Mo(110) (clean surface), reaction MoO2Cl2 → MoO2Cl* + Cl* at a full inhibitor layer of methanethiol (bound by MeSH → CH3S* + ½ H2; 7.8 per nm²), less one molecule per cell,, 1.54 nm² cell
functional: optB88-vdW//r2SCAN+rVV10
remark: not checked against measurements; a product has no bond to the surface, and might desorb; its electronic state is in doubt
reaction energy from the separated reactants to the adsorbed products: -0.55 eV

Ru(0001) (clean surface), reaction RuO4 → RuO3* + O* at a full inhibitor layer of hexafluoroacetylacetone (enol) (bound by Hhfac → C5HO2F6* + ½ H2; 2.5 per nm²), 1.57 nm² cell
functional: optB88-vdW//r2SCAN+rVV10
remark: not checked against measurements; other bonds change too
reaction energy from the separated reactants to the adsorbed products: -3.76 eV